* polar orthorhombic (Pca21) ZrO2 with Sn on 6.25% of the cation sites, (111) film at +2% biaxial strain, one quasi-random Zr30Sn2O64 cell, single domain, axis 1 the long one and 3 along the polarization as counted from fluorite: DFT-PBEsol (remark: not checked against measurements) effective piezoelectric coefficient d33,f of a clamped film along the film normal -1.33 pm/V
* (0001)-oriented α-Al₂O₃ with a hydroxylated surface (15.3 bridging OH sites/nm²), band of the O-H stretch of hydrogen-bonded OH bonded to two Al (the lower in wavenumber of 2 such; one mode per cell) at the reacting site before the step O-SiMe3* + AlMe3 → O-AlMe2* + SiMe4 (earlier: SiMe3(NMe2) binds at O-H and loses NMe2 as HNMe2), slab model with a cell area of 1.4 nm²: r2SCAN+rVV10 (remark: such values missed their lab check in r2SCAN+rVV10; rough for a hydrogen-bonded group) Morse-corrected vibrational frequency 3387 cm^-1
* bond scission in Co(CO)₃* to give Co(CO)₂* and CO* on Si-terminated CoSi₂(111) with a pre-existing Co adlayer of 2.7 atoms per nm², periodic surface cell of 1.12 square nanometres: rev-vdW-DF2 (remark: this method missed its lab check on clean surfaces' barriers; the program warned about an electronic state) transition-state energy relative to the separately adsorbed products 0.29 eV
* amorphous In-Ga-Zn oxide (In:Ga:Zn = 4:1:1), In atom (bonded to 5 O; 2.69 Å from the defect) at interstitial H (charge -1; as a hydroxyl; nearest metals In at 2.6 Å, In at 2.7 Å, In at 2.8 Å, Zn at 3.2 Å and In at 3.2 Å): DFT-r2SCAN (remark: not checked against measurements; a learned potential made the glass; it may ionize in a larger cell; metals trap two of the electrons, and in HSE06 such forms are almost never as stable as charge +1; without the cell's charged background, about 0.2 eV higher per unit of positive charge; with the core hole its sign may differ) ΔE_B(In 1s, initial state) with respect to the pristine-film In average 0.59 eV, initial-state In 1s core-level binding energy shift relative to the same atom in the defect-free structure 0.23 eV
* zincblende GaAs in F4̄3m, cubic, complex formed by Si replacing As and Si replacing As (SiAs–SiAs), in the q = 0 charge state: DFT-r2SCAN (remark: the ground state's spin is unsure) net atomic charge from Bader analysis for one Ga atom 1.5 Å from the center of the defect 0.37 e, q_Bader(Ga) averaged over 4 atoms 3.1 Å from the defect center 0.49 e, q_Bader(As) averaged over 3 atoms 3.5 Å from the defect center -0.66 e, q_Bader(Ga) averaged over 2 atoms 4.2 Å from the defect center 0.50 e, q_Bader(As) averaged over 2 atoms 4.5 Å from the defect center -0.66 e, net atomic charge from Bader analysis for one As atom 5.3 Å from the center of the defect -0.65 e
* amorphous 3:1:2 indium-gallium-zinc oxide, metal with a share of the trapped electrons at interstitial H (charge -1; with two electrons trapped on metals): HSE06 ΔSCF on r2SCAN geometries (remark: not checked against measurements; a learned potential made the glass; most sites may ionize in a larger cell; some sites include a lasting rearrangement of the glass; most sites are probably less stable than at charge +1) 1σ width of the Ga 2p core-level shift (CLS) distribution for the 7 sites where that species is Ga 0.32 eV
* m-HfO₂(001), aminated, with bridging NH₂ and bridging OH densities of 3.8 and 3.8 per nm² respectively, band of the bend of OH bonded to two Hf (the highest in wavenumber of 3 such; one mode per cell) at the reacting site after the step N-H* + HfCl4 → N-HfCl3* + HCl, slab model with a cell area of 1.1 nm²: DFT-PBEsol (remark: not checked against measurements; the product may have lower forms; rough, from few k-points) absolute IR intensity A per cell (E ∥ surface, both directions summed) 130 km/mol
* regular As-As bond near the Al₂O₃/As-terminated In₀.₅Ga₀.₅As(001) interface, 1.2 Å into the In0.5Ga0.5As from interface 2, the lower As-terminated (001) face of In0.5Ga0.5As against Al2O3, total charge 0, reaction: among the atoms of As-As + HF, a step that breaks As-H, As-As and Al-F and forms As-As, As-H, Al-O, Al-F, O-Al and Al-F: RPBE (remark: one path at one site in one model; a more direct path may be much lower; not checked against measurements) E_a,fwd 1.05 eV, backward barrier 1.85 eV
* C in Fd3̄m, cubic, Al-vacancy complex (AlC–VC), total spin moment of 1 μB in the -2 charge state and 0 μB in the -3 charge state: DD-r2SCAN (remark: an unsure charge correction) offset ΔQ of the potential energy curve minima for charge states -2 and -3 0.24 amu^½ Å, largest single-atom relaxation between charge states -2 and -3 0.02 Å
* amorphous 5:1:6 indium-gallium-zinc oxide, H atom (neighbours In at 1.80 Å (which has 3 O), In at 2.05 Å (4 O); nearest O at 2.25 and 2.74 Å) at an O vacancy holding one H (charge -1; as H on metal; the missing O was bonded to 4 In; nearest metals In at 1.5 Å, In at 2.1 Å, In at 2.2 Å, In at 2.5 Å and Zn at 3.7 Å): LAK on r2SCAN geometries (remark: such values missed their lab check, which had only other elements; a learned potential made the glass; it may ionize in a larger cell; metals trap two of the electrons, and in HSE06 such forms are almost never as stable as charge +1) ²H quadrupole coupling C_Q (eQV_zz/h) 0.059 MHz, quadrupolar asymmetry parameter η_Q 0.13
* HfN in Fm3̄m, cubic, Br hopping between interstitial positions, in its equilibrium configuration Br kicks out a host N and occupies its site, at the rate-limiting transition state for 3D diffusion, Br coordinated by 4 N and 4 Hf, host N displaced off-lattice: DFT-r2SCAN (remark: rough, from a coarse k-mesh) relaxation volume 33.3 Å³
* a free-standing (001) film of 3 cation layers cut from polar orthorhombic (Pca21) Hf0.5Zr0.5O2, polar axis c, Hf and Zr in alternate planes, 1×2 cell, with 1 × (O²⁻ added on the positive face and O²⁻ taken off on the negative face) per 53 Å² cell: r2SCAN+rVV10 (remark: not checked against measurements; it may have no barrier to the lower form; only metastable) relative change in interlayer spacing from the bulk value for cation layers 1 and 2 (layer 1 at the positive face of the polarisation) 0.1 %, relative change in interlayer spacing from the bulk value for cation layers 2 and 3 (layer 1 at the positive face of the polarisation) -1.0 %
* the reaction MoCl4* + SiCl3* → MoCl3* + SiCl4* on Mo/Si-terminated tetragonal MoSi2(110): harmonic transition-state theory on RPBE//rev-vdW-DF2 log10 of the forward rate constant in site⁻¹ s⁻¹ at 200 °C and unit coverages 2.3, log10 of the forward rate constant in site⁻¹ s⁻¹ at 300 °C and unit coverages 4.2, log10 of the forward rate constant in site⁻¹ s⁻¹ at 400 °C and unit coverages 5.6, log10(k_rev/s⁻¹) at 300 °C, per site at unit coverages 9.5
* Br/Ge(100) at a coverage of 3.1 nm⁻² (substrate initially bare with p(2×2) buckled dimers), recoil ejection of Br from the surface, T = 0 K, cell area A = 1.28 nm², outward recoil ⊥ surface, outermost Br bound to 1 surface Ge: r2SCAN molecular dynamics (remark: not checked against measurements) outward kinetic energy of the emitted bromine atom far from the surface, estimated for a recoil of 3.893 eV 0.14 eV, outward kinetic energy of the emitted bromine atom far from the surface, estimated for a recoil of 4.809 eV 1.21 eV
* wurtzite GaN, B replacing N (BN), 1 × 10²⁰ cm⁻³ defects in the -1 charge state, 1 unpaired electron each, excluding scattering by free carriers: r2SCAN + T-matrix and Boltzmann transport (remark: this method missed its lab check on dopants that give free carriers; the defect's scattering is probably a little low; leaves out scattering by the defect's spin or reorientation; the change in the bonds probably reaches beyond the atoms calculated) avg. phonon-defect relaxation rate 1/τ_def (f = 1 THz) 0.44 ns⁻¹, avg. phonon-defect relaxation rate 1/τ_def (f = 1.5 THz) 2.5 ns⁻¹, avg. phonon-defect relaxation rate 1/τ_def (f = 2 THz) 9.0 ns⁻¹, avg. phonon-defect relaxation rate 1/τ_def (f = 3 THz) 60 ns⁻¹, avg. phonon-defect relaxation rate 1/τ_def (f = 4 THz) 70 ns⁻¹, avg. phonon-defect relaxation rate 1/τ_def (f = 6 THz) 40 ns⁻¹
* amorphous 1:1:4 indium-gallium-zinc oxide, O atom (bonded to 2 Ga and 2 Zn; 3.80 Å from the defect) at an O vacancy with one H 3.0 Å away (charge -1; as H on metal; the missing O was bonded to 1 In and 2 Zn; the metals nearest to the vacant site are In at 1.5 Å, Zn at 1.7 Å, Zn at 2.6 Å, Ga at 3.1 Å and Zn at 3.1 Å): DFT-r2SCAN (remark: not checked against measurements; a learned potential made the glass; metals trap two of the electrons, and in HSE06 such forms are almost never as stable as charge +1; without the cell's charged background, about 0.2 eV higher per unit of positive charge; with the core hole its sign may differ) ΔE_B(O 1s, initial state) with respect to the pristine-film O average 1.30 eV, initial-state O 1s core-level binding energy shift relative to the same atom in the defect-free structure -0.12 eV
* O* on Si-terminated NiSi₂(111) with CO* preadsorbed at a coverage of 7.8 nm⁻², periodic surface cell of 1.15 square nanometres: rev-vdW-DF2 (remark: the surface itself rearranges; an adsorbed state may be short-lived; the layer has a lower arrangement that the search missed; the layer is metastable) shortest O–Si bond length between adsorbate and surface 1.71 Å
* amorphous Ga-Zn mixed oxide with a molar Ga-to-Zn ratio of 1:2, O atom (bonded to 1 Ga and 2 Zn; 3.85 Å from the defect) at an O vacancy holding two H (charge 0; as two H on metals; the missing O was bonded to 1 Ga and 3 Zn; nearest metals Ga at 1.7 Å, Zn at 2.2 Å, Zn at 2.4 Å, Zn at 2.5 Å and Zn at 3.3 Å): DFT-r2SCAN (remark: not checked against measurements; a learned potential made the glass; includes a lasting rearrangement of the glass; with the core hole its sign may differ) ΔE_B(O 1s, initial state) with respect to the pristine-film O average 0.20 eV, initial-state O 1s core-level binding energy shift relative to the same atom in the defect-free structure 0.05 eV
* amorphous In-Zn mixed oxide with a molar In-to-Zn ratio of 2:1, Zn atom (bonded to 4 O; 3.79 Å from the defect) at an O vacancy holding two H (charge 0; as two H on metals; the missing O was bonded to 1 In and 2 Zn; nearest metals Zn at 2.0 Å, In at 2.1 Å, Zn at 2.3 Å, In at 3.4 Å and In at 3.4 Å): HSE06 on r2SCAN geometries (remark: such values missed their lab check; a learned potential made the glass; the sign means little, as η is near 1) QCC C_Q for Zn-67 -13.7 MHz
* beta-Si₃N₄ in P6₃/m, hexagonal, Hg replacing Si (HgSi), charge +1, spin 3/2, about C1 symmetry, nucleus: N with 2 Si at 1.71 Å and 1 Hg at 2.15 Å, 3.19 Å from the atom with the most spin: DFT-HSE06 (remark: the ground state is unsure) nitrogen-14 hyperfine interaction tensor eigenvalue closest to zero -2.82 MHz, ¹⁴N principal hyperfine coupling constant (middle by magnitude) -3.47 MHz, A(¹⁴N) principal value (largest in magnitude) 27.2 MHz, core-polarization contribution to the ¹⁴N isotropic hyperfine coupling constant -10.3 MHz
* TaN in P6̄m2, hexagonal, WC-type crystal, [21̄1̄3] tensile test, cell otherwise free to relax: RPBE (remark: past the first instability in r2SCAN) true stress at 15% tensile strain 41.9 GPa, true stress at 17.5% tensile strain 42.2 GPa, true stress at 20% tensile strain 41.4 GPa, true stress at 22.5% tensile strain 38.6 GPa
* As dangling bond (backed by two Ga) with O in place of the As near the interface of Al2O3 on As-terminated GaAs(001), 0.7 Å below the upper Al₂O₃/As-terminated GaAs(001) interface (interface 1), in the GaAs: TASK (remark: one site in one model; shallow levels aren't counted) defect charge q stable over the whole GaAs bandgap 0.00 e
* a-Al₂O₃/a-InGaZnO₄ stack, Ga atom (bonded to 4 O at 1.89 to 2.01 Å and 1 S at 2.24 Å; bonded to the added S; 0.7 Å into the amorphous InGaZnO4 from the interface) at an O vacancy with added S (charge 0; 2.6 Å into the amorphous InGaZnO4 from the interface) in a stack: PBEsol ΔSCF on HSE06 geometries (remark: atoms' shifts narrowly missed their lab check; one small model of the interface) Ga 2p BE shift vs. the same atom without the defect 0.07 eV, initial-state contribution to the Ga 2p core-level shift relative to the same atom without the defect 0.40 eV, final-state contribution to the Ga 2p core-level shift relative to the same atom without the defect -0.33 eV
* 4H-SiC(0001̄) surface with every top-layer C capped by one H, after 6.1 H per nm² are exchanged for F, removal of one surface atom as SiF(g), in-plane supercell area: 0.98 nm2: RPBE//r2SCAN+rVV10 (remark: not checked against measurements; a rebuilt layer, which a real surface needn't reach; an upper bound; on the hexagonally stacked one of this polytype's two terraces) E_removal (easiest site found, any ligands from the surface) 7.82 eV
* Pt2Al3 in P-3m1, free-standing 0.85 nm thick (01-12) film, 12 atomic layers, 300 K, current along [2-1-10], by projection on atomic spheres: DFT-r2SCAN layer-resolved ballistic conductance fraction (layer 1 from the top, Al plane) 2.1 %, relative contribution of atomic layer 2 from the top (aluminum and platinum) to the ballistic conductance 23.9 %, layer-resolved ballistic conductance fraction (layer 3 from the top, Al plane) 2.5 %, layer-resolved ballistic conductance fraction (layer 4 from the top, Al plane) 1.3 %, relative contribution of atomic layer 5 from the top (aluminum and platinum) to the ballistic conductance 18.6 %, layer-resolved ballistic conductance fraction (layer 6 from the top, Al plane) 1.6 %
* Mg-Zr co-doped wurtzite AlN with 16.7% Mg and 16.7% Zr on the cation sites, (0001) layer under equibiaxial strain of -2%, one Al₃₂Mg₈Zr₈N₄₈ special quasi-random cell, domain-wall-free polarity inversion through the h-BN-like layered structure: HSE06 on r2SCAN+rVV10 geometries computed VBM–CBM gap (at the transition state) 1.8 eV
* monoclinic ZrO₂, complex formed by Ca replacing Zr and F replacing O (CaZr–FO), charge -1, on the O site with 3 Zr at 2.05 to 2.16 Å, atom: F with 2 Zr at 2.11 to 2.24 Å, 1 Ca at 2.24 Å and 2 O at 2.50 to 2.63 Å, part of the defect: PBEsol ΔSCF on r2SCAN geometries (remark: such values missed their lab check, which had only other elements) ΔE_B(F 1s) relative to F_O (q = +1) -0.68 eV
* (2×1) Si(100) with one iodine atom chemisorbed on each atom of the surface dimers, etch step (*Si)2(*SiI)SiI + H2O(g) → (*Si)2SiI(OH) + *SiHI (H2O breaking the Si-Si dimer bond), lateral cell size: 1.18 nm²: HSE06-D3(BJ)//r2SCAN+rVV10 with a ωB97M-V cluster correction (remark: r2SCAN+rVV10 missed its lab check on barriers; a higher saddle may lie on the way; a lower path may exist; includes the strain of a crowded layer) intrinsic activation barrier (referenced to the adsorbed reactants) 2.42 eV, TS energy relative to isolated reactants 2.25 eV, backward barrier 1.70 eV
* amorphous Ga-Zn mixed oxide with a molar Ga-to-Zn ratio of 2:1, Ga atom (bonded to 4 O; 3.79 Å from the defect) at an O vacancy with one H 2.2 Å away (charge -1; as H on metal; the missing O was bonded to 2 Ga and 1 Zn; the metals nearest to the vacant site are Ga at 1.2 Å, Zn at 1.9 Å, Ga at 2.4 Å, Ga at 2.7 Å and Zn at 3.1 Å): DFT-r2SCAN (remark: not checked against measurements; a learned potential made the glass; metals trap two of the electrons; without the cell's charged background, about 0.2 eV higher per unit of positive charge; with the core hole its sign may differ) ΔE_B(Ga 1s, initial state) with respect to the pristine-film Ga average 0.56 eV, initial-state Ga 1s core-level binding energy shift relative to the same atom in the defect-free structure 0.11 eV
* ZrSiO₄ in I4₁/amd, tetragonal, N replacing O (NO), charge +2, spin 1/2, about C1 symmetry, nucleus: Si with 3 O at 1.59 to 1.60 Å and 1 N at 1.83 Å, 1.83 Å from the atom with the most spin: PBEsol on HSE06 geometries (remark: a lower, rearranged state exists) N↑ − N↓ in the atom's Voronoi cell 0.001 electrons
* (111) face of bare iridium, ordered monolayer of the phosphonic acid C6H7O3P (R-PO(OH)2 → RPO3H* + ½ H2, R = phenyl), surface density 3.93 molecules per nm², 2 in each cell: r2SCAN+rVV10 on rev-vdW-DF2 geometries (remark: this kind of calculation missed its lab check; such changes were mostly too negative) change in work function after coating (Δφ) -2.15 eV
* Ru in P6₃/mmc, hexagonal, substitutional Al-S pair (both on Ru sites), 96-site supercell, pair separation 3.08 Å, lattice-site separation 2.65 Å, 2 common host neighbors: DFT-r2SCAN change in relaxation volume upon pair formation 0.1 Å³, maximum host-atom displacement 0.07 Å, Bader charge on Al 1.94 e, nearest Al–Ru separation 2.66 Å, off-centre shift of aluminum relative to its lattice site 0.03 Å, Bader charge on S -0.55 e